First-principles data

compound	space group	theory	remark	result
SrLa5F17	Cm	r²SCAN+SOC	-	valence-band spin splitting Δv 0.00 meV; magnitude of the conduction-band spin splitting 11 meV
Cu2ZnGeTe3S	Cm	HSE	-	calculated direct band gap 0.70 eV; bandgap calculated with spin–orbit coupling (SOC) 0.38 eV; calculated minimum direct band gap with spin-orbit coupling 0.61 eV
Li2FeTiO4	Cc	r²SCAN+U	-	effective mass of electrons along the crystallographic a axis 1.1 mₑ; electron effective mass me* along the b direction 1.3 mₑ
Nb12IrPt3	Pmmm	r²SCAN	-	closest Nb–Nb contact distance 2.56 Å; first-neighbor distance r(Nb–Ir) 2.86 Å; first-neighbor distance r(Nb–Pt) 2.88 Å
MgAlIO6	P-31c	r²SCAN	-	distance to the convex hull 0.0 meV atom⁻¹; cohesive energy Ec 4.41 eV per atom; mass per unit volume 4.79 g/cm3; ΔHf (incl. SOC) -1.773 eV per atom
CrIrO4	P2/c	r²SCAN+U	-	absolute value of the spin moment μS at the Cr site (SOC included) 2.19 μ_B; absolute value of the spin moment μS at the Ir site (SOC included) 0.51 μ_B; absolute value of the spin moment μS at the O site (SOC included) 0.16 μ_B; net spin magnetic moment including spin–orbit interaction 1.26 μB per formula unit
BaSrAg	I4mm	r²SCAN	-	mean atoms-in-molecules (AIM) charge on Ba 0.83 e; mean atoms-in-molecules (AIM) charge on Sr 0.76 e; mean atoms-in-molecules (AIM) charge on Ag -1.59 e
Nb5O9	P-1	r²SCAN	-	Nb-4d N(EF) per eV per Nb atom 0.42; O-2p N(EF) per eV per O atom 0.038
SnS2	I-42d	r²SCAN+SOC	-	valence-band spin splitting Δv 0.00 meV; α (VB spin splitting) 0.08 eV Å; magnitude of the conduction-band spin splitting 0.00 meV
Sc3IrAl3Ge2	P-62m	r²SCAN	-	resistivity–mean free path product along the worst axis 35.6 ×10⁻¹⁶ Ω m²
CaPd9Bi2	P4/mmm	r²SCAN	metallic, and in good metals electrons carry most of the heat	Pugh ratio (K/G) 2.87; longitudinal sound velocity 4.10 km/s; vt 2.00 km/s; vm 2.25 km/s; Debye temperature TD 259 K; κ_min 0.68 W/mK
BaNb2O6	Pmma	r²SCAN	-	occupation n_5p per Ba atom 5.9; Ba 5p-band center vs. VBM (occupied states) -11.04 eV; occupation n_4d per Nb atom 2.5; Nb 4d-band center vs. VBM (occupied states) -3.86 eV; occupation n_2p per O atom 4.9; O 2p-band center vs. VBM (occupied states) -2.37 eV
(ClF2)(AsF6)	C2/c	HSE	-	calculated direct band gap 5.77 eV; bandgap calculated with spin–orbit coupling (SOC) 5.71 eV
Ca2Ag5Al5	Pmmm	r²SCAN	-	avg. Bader vol. (Ca) 14.5 Å^3; avg. Bader vol. (Ag) 24.1 Å^3; avg. Bader vol. (Al) 16.6 Å^3
EuAg2GeSe4	I222	r²SCAN+rVV10	-	energy offset ΔE to the next same-spin valence band 0.09 eV
La2HfO5	Cmcm	r²SCAN	-	electron density-of-states effective mass 0.62 mₑ; effective density of states in the conduction band at 300 K 1.2e+19 cm^-3; energy of the next conduction band above the lowest one 0.87 eV; mh 2.7 mₑ; effective hole mass for density of states calculations 6.1 mₑ; valence band effective density of states Nv at 300 K 3.8e+20 cm^-3
RbScSiO4	P21/m	r²SCAN	-	occupation n_4p per Rb atom 6.0; Rb 4p-band center vs. VBM (occupied states) -8.84 eV; occupation n_3d per Sc atom 1.2; Sc 3d-band center vs. VBM (occupied states) -2.52 eV; occupation n_3p per Si atom 0.9; Si 3p-band center vs. VBM (occupied states) -3.70 eV
HgGaAlSe2S2	C2	r²SCAN+rVV10	-	average volume per atom 23.9 Å³ per atom
cubic double perovskite Ba2YbTaO6	-	r²SCAN	-	electron density-of-states effective mass 6.6 mₑ; effective density of states in the conduction band at 300 K 4.3e+20 cm^-3; energy separation to the next conduction band of the same spin 2.71 eV; energy of the opposite-spin conduction band minimum above the CBM 2.57 eV; mh 3.7 mₑ; effective hole mass for density of states calculations 3.7 mₑ
ZrTa6Sn6	P6/mmm	r²SCAN	-	single-crystal elastic constant C11 276 GPa; single-crystal elastic constant C12 92.6 GPa; single-crystal elastic constant C13 49.9 GPa; single-crystal elastic constant C33 229 GPa; single-crystal elastic constant C44 76.2 GPa
Hf2GaSb3	P-4m2	r²SCAN	-	CIE 1976 lightness 73; CIE 1976 a* coordinate 2; color parameter b* -6; chroma in the CIE L*a*b* colour space 6
GaVO2	C2/m	r²SCAN+U	-	Ga-4s N(EF) per eV per Ga atom 0.046; Ga-4p N(EF) per eV per Ga atom 0.071; V-3d N(EF) per eV per V atom 0.067; O-2p N(EF) per eV per O atom 0.013
Ho2OsB6	Pbam	r²SCAN	-	mean atoms-in-molecules (AIM) charge on Ho 1.66 e; mean atoms-in-molecules (AIM) charge on Os -0.13 e; mean atoms-in-molecules (AIM) charge on B -0.53 e
Ba2AgAs	R-3m	r²SCAN+rVV10	-	dE_g/dP -52.0 meV/GPa; calculated dE_g/d ln V 1.19 eV; calculated dE_g^dir/d ln V 0.65 eV; hydrostatic bulk modulus 22.9 GPa
Pb3Te2S	Immm	r²SCAN+rVV10 shifted to the HSE06 gap	-	calculated absorption threshold measured from the band-gap energy 0.32 eV; direct absorption edge (α = 10 μm⁻¹) 1.66 eV; optical absorption coefficient for vertical transitions at a wavelength of 589 nm 44 per μm; ideal PCE at 0.5 μm absorber thickness (direct transitions only) 23.0 %
C10H10Cl2N2Si	P-1	r²SCAN+rVV10 shifted to the HSE06 gap	-	refractive index at 589 nm for light polarized at 31° to a 1.67; refractive index at 589 nm in a direction 48° from the b axis 1.92; refractive index at 34° from [001] at a wavelength of 589 nm 2.12
LaZrNi2	P4/mmm	r²SCAN	-	interband part of Im ε(ω) at a photon energy of 0.5 eV 45; interband part of Im ε(ω) at a photon energy of 0.75 eV 40; interband part of Im ε(ω) at a photon energy of 1 eV 28; interband part of Im ε(ω) at a photon energy of 1.25 eV 27; interband part of Im ε(ω) at a photon energy of 1.5 eV 19; interband part of Im ε(ω) at a photon energy of 2 eV 17
Rb3Nd2SmTe6	C2/m	HSE	4f levels left out	calculated Eg 1.90 eV
CrMnNi4Sn2	R-3m	r²SCAN	-	formation energy -0.16 eV per atom
Mn2CrS6	C2/m	r²SCAN+rVV10	-	first-neighbor distance r(Mn–S) 2.32 Å; first-neighbor distance r(Cr–S) 2.37 Å
KPaSe2S	P4/mmm	r²SCAN+rVV10	-	first-neighbor distance r(Pa–S) 2.60 Å; first-neighbor distance r(Pa–Se) 2.74 Å; first-neighbor distance r(K–Se) 3.77 Å
Yb2Zr4O11	Cm	r²SCAN	-	mean atoms-in-molecules (AIM) charge on Yb 2.17 e; mean atoms-in-molecules (AIM) charge on Zr 2.68 e; mean atoms-in-molecules (AIM) charge on O -1.37 e